- BGSe (No. 7): r²SCAN+rVV10 and r²SCAN (remark: signs depend on the cell's orientation) piezoelectric strain coefficient (d31) 0.4 pC/N, piezoelectric strain coefficient (d32) -3.5 pC/N, piezoelectric strain coefficient (d33) 4.3 pC/N, piezoelectric strain coefficient (d35) 14.2 pC/N
- Sc11Nb3O24 (No. 1): r2SCAN (remark: signs depend on the cell's orientation) piezoelectric strain coefficient (d31) 1.1 pC/N, piezoelectric strain coefficient (d32) -1.1 pC/N, piezoelectric strain coefficient (d33) -1.3 pC/N, piezoelectric strain coefficient (d34) 6.5 pC/N, piezoelectric strain coefficient (d35) 5.9 pC/N, piezoelectric strain coefficient (d36) -4.6 pC/N